Simulation summary

Ga2O5Zn2 [#160]
functional: r²SCAN
density: 5.94 g/cm³
energy above competing phases: 89 meV/atom
cohesive energy: 4.38 eV/atom

CaN2Si [#122]
functional: r²SCAN
density: 3.34 g/cm³
energy above competing phases: 17 meV/atom
cohesive energy: 5.51 eV/atom